{"formula": "In6 Mo1 Ta1", "sg": "P4/mmm", "case": "(100)-plane biaxial strain: +1%", "xc": "DFT (PBE)", "net magnetic moment [μB/atom]": 0.12}
{"formula": "C15 GdRh2", "expt.": "saturation moment per atom 2.27 μB (cubic Laves)", "xc": "DFT (PBEsol)", "net magnetic moment [μB/atom]": 2.33}
{"formula": "Ag1 F12 Li3 V2", "sg": "P1", "xc": "r2SCAN meta-GGA", "net magnetic moment [μB/atom]": 0.11}
{"formula": "Bi2 Fe1 O6 Sc1", "sg": "R3", "case": "biaxially strained by +1% in the (0001) plane, cell otherwise fixed", "xc": "DFT (PBE)", "net magnetic moment [μB/atom]": 0.50}
{"formula": "Cr1 Se2", "case": "ultrathin sheet, uniaxially strained in-plane by +1%, normal to a shortest lattice vector", "xc": "r2SCAN meta-GGA", "net magnetic moment [μB/atom]": 0.78}
{"formula": "Ni5 Pd1", "sg": "P-6m2", "xc": "revPBE", "net magnetic moment [μB/atom]": 0.61}
{"formula": "Mn2 Ni1 Pd1", "sg": "Pmmm", "case": "at the lattice parameters of Mn2PtPd", "xc": "LDA (VWN)", "net magnetic moment [μB/atom]": 0.00}
{"formula": "C1 Ni3 Zn1", "sg": "Pm-3m", "case": "at the lattice parameters of MgCNi3", "xc": "LAK", "net magnetic moment [μB/atom]": 0.12}
{"formula": "O4 Ti1 V1", "sg": "Cmmm", "xc": "DFT-LDA", "net magnetic moment [μB/atom]": 0.16}
{"formula": "cubic MnTi2O4", "case": "[110] axis strained uniaxially by +0.5%", "xc": "DFT (PBEsol)", "net magnetic moment [μB/atom]": 0.53}
{"formula": "Al9 Ca1 Mn3", "sg": "C2/m", "xc": "DFT (PBE)", "net magnetic moment [μB/atom]": 0.00}
{"formula": "Co1 Ge2 Mn2 Ni1", "sg": "P-6m2", "case": "(0001)-plane biaxial strain: -1%", "xc": "rev-vdW-DF2", "net magnetic moment [μB/atom]": 0.93}
{"formula": "Au3 Co2 In3", "sg": "P3m1", "case": "[0001] axis strained uniaxially by +3%", "xc": "DFT-LDA", "net magnetic moment [μB/atom]": 0.32}
{"formula": "Rb2CoSe2", "sg": "Ibam", "case": "on the lattice of Cs2CoSe2", "xc": "DFT (PBEsol)", "net magnetic moment [μB/atom]": 0.60}
{"formula": "Fe2 Mn1 Pt9", "sg": "P4/mmm", "xc": "AM05", "net magnetic moment [μB/atom]": 1.08}
{"formula": "Ca1 Nd1 O5 V2", "sg": "P4/mmm", "case": "at the lattice parameters of BaNdV2O5", "xc": "r²SCAN+rVV10", "remark": "doubtful", "net magnetic moment [μB/atom]": 0.70}
{"formula": "CoCu2Al2", "sg": "R3m", "xc": "DFT (PBEsol)", "net magnetic moment [μB/atom]": 0.18}
{"formula": "Co7 Ga4 Lu4 Ni3", "sg": "R-3m", "xc": "DFT (PBE)", "net magnetic moment [μB/atom]": 0.29}
{"formula": "Al2 Co2 Cu1", "sg": "R3m", "xc": "DFT (PBEsol)", "net magnetic moment [μB/atom]": 0.57}
{"formula": "Co4V2O9", "sg": "P-3c1", "xc": "r2SCAN meta-GGA", "net magnetic moment [μB/atom]": 0.00}
{"formula": "Fe1 Pd3", "sg": "Pm-3m", "case": "at the lattice parameters of FeCo3", "expt.": "unstrained Fe1 Pd3 (Cu3Au type, Pm-3m): saturation moment per atom 1 μB (approximate value)", "xc": "AM05", "net magnetic moment [μB/atom]": 0.94}
{"formula": "O9 Sb2 Sr1 V2", "sg": "Aea2", "xc": "PBE+U", "net magnetic moment [μB/atom]": 0.00}
{"formula": "Al1 Ga1 O6 V2", "sg": "R3", "xc": "DFT-LDA", "net magnetic moment [μB/atom]": 0.24}
{"formula": "B4 Mn3 W3", "sg": "Amm2", "xc": "optB86b-vdW", "net magnetic moment [μB/atom]": 0.47}
{"formula": "NaV4Fe3O12", "sg": "R-3", "xc": "r2SCAN meta-GGA", "net magnetic moment [μB/atom]": 0.76}
{"formula": "Co1 Pt1 W6", "sg": "P4/mmm", "xc": "DFT (PBEsol)", "net magnetic moment [μB/atom]": 0.01}
{"formula": "SbVTe4", "sg": "P-6m2", "xc": "r2SCAN meta-GGA", "net magnetic moment [μB/atom]": 0.19}
{"formula": "Co2 Fe1 Ni1", "sg": "C2/m", "case": "[010] axis strained uniaxially by +3%", "xc": "DFT (PBE)", "net magnetic moment [μB/atom]": 1.66}
{"formula": "Co2 Fe1 Pd1", "sg": "I4/mmm", "case": "at the lattice parameters of FePdPt2", "xc": "DFT (PBEsol)", "net magnetic moment [μB/atom]": 1.72}
{"formula": "Ag2 Hg1 O7 V2", "sg": "P-42_1m", "xc": "r2SCAN meta-GGA", "net magnetic moment [μB/atom]": 0.00}
{"formula": "Heusler MnAu2Al", "expt.": "saturation moment per atom 1.05 μB (L21, spontaneous magnetisation at 4.2 or 5 K)", "xc": "DFT (PBE)", "net magnetic moment [μB/atom]": 0.97}
{"formula": "EuNiSb", "sg": "Pnma", "xc": "PBE+U", "net magnetic moment [μB/atom]": 2.34}